{"formula": "TiN (100), bare", "case": "bis(acetylacetonato)dicarbonylruthenium adsorbed on a full inhibitor layer of bis(dimethylamino)dimethylsilane (bound by SiMe2(NMe2)2 → SiC4H12N* + C2H6N*; 1.1 per nm²), 1.78 nm² cell, gas at 10 Pa", "xc": "transition-state theory on r2SCAN+rVV10", "remark": "not checked against measurements; with estimated vibrations", "log10 of the equilibrium fractional coverage of the molecular (non-dissociated) precursor state at 250 °C, ignoring its reactions": -6.7}
{"formula": "clean W(110)", "case": "MoCl5 adsorbed on a full inhibitor layer of 1,2-ethanedithiol (bound by ethanedithiol → C2H5S2* + ½ H2; 3.4 per nm²), 1.48 nm² cell, gas at 10 Pa", "xc": "transition-state theory on r2SCAN+rVV10", "remark": "not checked against measurements; the adsorbed precursor is ionized, so this holds only at about one per cell; with estimated vibrations", "log10 of the equilibrium fractional coverage of the molecular (non-dissociated) precursor state at 400 °C, ignoring its reactions": 0.0}
{"formula": "a-SiO2 slab with 4.1 surface OH per nm²", "case": "dicarbonyl(methylcyclopentadienyl)(nitrosyl)molybdenum adsorbed on a full inhibitor layer of acetic acid (bound by AcOH + OH* → C2H3O2* + H2O; 3.4 per nm²), less one molecule per cell,, 1.45 nm² cell, gas at 10 Pa", "xc": "transition-state theory on ωB97M-V//r2SCAN+rVV10", "remark": "not checked against measurements; one patch of a glass that a learned potential made; the slab has a lower form; with estimated vibrations", "log10 of the equilibrium fractional coverage of the molecular (non-dissociated) precursor state at 250 °C, ignoring its reactions": -6.5}
{"formula": "a-HfO2 slab with 6.7 surface OH per nm²", "case": "tris(acetylacetonato)ruthenium adsorbed, 2.39 nm² cell, gas at 10 Pa", "xc": "transition-state theory on HSE06-D3(BJ)//r2SCAN+rVV10", "remark": "not checked against measurements; one patch of a glass that a learned potential made", "log10 of the equilibrium fractional coverage of the molecular (non-dissociated) precursor state at 250 °C, ignoring its reactions": -0.3}
{"formula": "bare Cu(111)", "case": "H2O adsorbed on a full inhibitor layer of (dimethylamino)dimethyl(octyl)silane (bound by SiMe2(nOct)(NMe2) → SiC12H28N* + ½ H2; 1.3 per nm²), 1.48 nm² cell, gas at 10 Pa", "xc": "transition-state theory on rev-vdW-DF2//r2SCAN+rVV10", "remark": "r2SCAN+rVV10 missed its lab check on layers' densities and losses", "log10 of the equilibrium fractional coverage of the molecular (non-dissociated) precursor state at 250 °C, ignoring its reactions": -7.8}
{"formula": "bare Ru(0001)", "case": "bis(hexafluoroacetylacetonato)copper adsorbed on a full inhibitor layer of (dimethylamino)trimethylsilane (bound by SiMe3(NMe2) → SiC5H14N* + ½ H2; 1.9 per nm²), less one molecule per cell,, 1.57 nm² cell, gas at 10 Pa", "xc": "transition-state theory on optB88-vdW//r2SCAN+rVV10", "remark": "not checked against measurements; with estimated vibrations", "log10 of the equilibrium fractional coverage of the molecular (non-dissociated) precursor state at 250 °C, ignoring its reactions": 0.0}
{"formula": "amorphous Si3N4 surface with 4.3 NH2 nm⁻² and 4.3 NH nm⁻²", "case": "HfCl4 adsorbed on a full inhibitor layer of (3-aminopropyl)triethoxysilane (bound by APTES → SiC9H22NO3* + H*; 1.7 per nm²), 1.16 nm² cell, gas at 10 Pa", "xc": "transition-state theory on rev-vdW-DF2//r2SCAN+rVV10", "remark": "not checked against measurements; one patch of a glass that a learned potential made; the reference layer relaxed to a lower form; the slab has a lower form; with estimated vibrations", "log10 of the equilibrium fractional coverage of the molecular (non-dissociated) precursor state at 250 °C, ignoring its reactions": 0.0}
{"formula": "OH-terminated disordered RuO2 layer on Ru(0001) at 3.8 OH/nm², modelling native ruthenium oxide", "case": "(cyclopentadienyl)trimethoxohafnium adsorbed, 1.57 nm² cell, gas at 10 Pa", "xc": "transition-state theory on rev-vdW-DF2//r2SCAN+rVV10", "remark": "not checked against measurements; includes a change of the surface's moments; includes a rearrangement of the surface; its electronic state is in doubt; one patch of a glass that a learned potential made", "log10 of the equilibrium fractional coverage of the molecular (non-dissociated) precursor state at 250 °C, ignoring its reactions": -1.0}
{"formula": "a-InGaZnO4 slab with 6.9 surface OH per nm²", "case": "MoOCl4 adsorbed, 1.16 nm² cell, gas at 10 Pa", "xc": "transition-state theory on HSE06-D3(BJ)//r2SCAN+rVV10", "remark": "not checked against measurements; includes a rearrangement of the surface; one patch of a glass that a learned potential made; the adsorbed molecule has a nearly broken bond; the slab has a lower form", "log10 of the equilibrium fractional coverage of the molecular (non-dissociated) precursor state at 250 °C, ignoring its reactions": 0.0}
{"formula": "hydroxylated m-ZrO2(-111) surface (4.5 bridging OH/nm²)", "case": "bis(acetylacetonato)dioxomolybdenum adsorbed, 1.33 nm² cell, gas at 10 Pa", "xc": "transition-state theory on r2SCAN+rVV10", "remark": "not checked against measurements; includes a rearrangement of the surface", "log10 of the equilibrium fractional coverage of the molecular (non-dissociated) precursor state at 250 °C, ignoring its reactions": 0.0}
{"formula": "clean Rh(111)", "case": "MoCl5 adsorbed on a full inhibitor layer of butanethiol (bound by BuSH → C4H9S* + ½ H2; 7.0 per nm²), 0.99 nm² cell, gas at 10 Pa", "xc": "transition-state theory on optB88-vdW//r2SCAN+rVV10", "remark": "not checked against measurements; its electronic state is in doubt; r2SCAN+rVV10's magnetism here may be an artefact; the adsorbed precursor is ionized, so this holds only at about one per cell; with estimated vibrations", "log10 of the equilibrium fractional coverage of the molecular (non-dissociated) precursor state at 400 °C, ignoring its reactions": -5.6}
{"formula": "hydroxylated rutile SnO2(110), with 4.7 terminal OH and 4.7 bridging OH per nm²", "case": "MoCl5 adsorbed on a full inhibitor layer of (dimethylamino)trimethylsilane (bound by SiMe3(NMe2) + H* → SiC3H9* + C2H7N; 2.3 per nm²), less one molecule per cell,, 1.29 nm² cell, gas at 10 Pa", "xc": "transition-state theory on HSE06-D3(BJ)//r2SCAN+rVV10", "remark": "not checked against measurements; sensitive to the slab's thickness; with estimated vibrations", "log10 of the equilibrium fractional coverage of the molecular (non-dissociated) precursor state at 400 °C, ignoring its reactions": -1.6}
{"formula": "bare NiAl(110)", "case": "bis(ethylcyclopentadienyl)ruthenium adsorbed on a full inhibitor layer of butanethiol (bound by BuSH → C4H9S* + ½ H2; 6.5 per nm²), less one molecule per cell,, 0.92 nm² cell, gas at 10 Pa", "xc": "transition-state theory on rev-vdW-DF2//r2SCAN+rVV10", "remark": "not checked against measurements; the reference layer relaxed to a lower form; with estimated vibrations", "log10 of the equilibrium fractional coverage of the molecular (non-dissociated) precursor state at 250 °C, ignoring its reactions": -8.3}
{"formula": "amorphous Al2O3 with 7.2 OH per nm²", "case": "MoO2Cl2 adsorbed on a full inhibitor layer of octylphosphonic acid (bound by OctPO3H2 → OctPO3H2*; 4.5 per nm²), 1.11 nm² cell, gas at 10 Pa", "xc": "transition-state theory on HSE06-D3(BJ)//r2SCAN+rVV10", "remark": "not checked against measurements; one patch of a glass that a learned potential made; the reference layer relaxed to a lower form; the slab has a lower form; with estimated vibrations", "log10 of the equilibrium fractional coverage of the molecular (non-dissociated) precursor state at 400 °C, ignoring its reactions": -9.6}
{"formula": "clean Mo(110)", "case": "MoCl5 adsorbed on a full inhibitor layer of butyltrihydroxysilane (bound by Si(nBu)(OH)3 → SiC4H11O3* + ½ H2; 5.2 per nm²), less one molecule per cell,, 1.54 nm² cell, gas at 10 Pa", "xc": "transition-state theory on r2SCAN+rVV10", "remark": "not checked against measurements; each molecule is taken to wait as the bound ion; the adsorbed precursor is ionized, so this holds only at about one per cell; the reference layer relaxed to a lower form; with estimated vibrations", "log10 of the equilibrium fractional coverage of the molecular (non-dissociated) precursor state at 400 °C, ignoring its reactions": 0.0}
{"formula": "dimerized Si(100)-(2×1) surface saturated with one H atom per dimer atom", "case": "tetraisopropoxohafnium adsorbed, 2.36 nm² cell, gas at 10 Pa", "xc": "transition-state theory on r2SCAN+rVV10", "remark": "not checked against measurements", "log10 of the equilibrium fractional coverage of the molecular (non-dissociated) precursor state at 250 °C, ignoring its reactions": -9.1}
{"formula": "θ-TaN(0001) (full NH layer at the lattice positions of the next N)", "case": "Mo(CO)6 adsorbed, 0.89 nm² cell, gas at 10 Pa", "xc": "transition-state theory on rev-vdW-DF2//r2SCAN+rVV10", "remark": "not checked against measurements; its electronic state is in doubt", "log10 of the equilibrium fractional coverage of the molecular (non-dissociated) precursor state at 250 °C, ignoring its reactions": -10.0}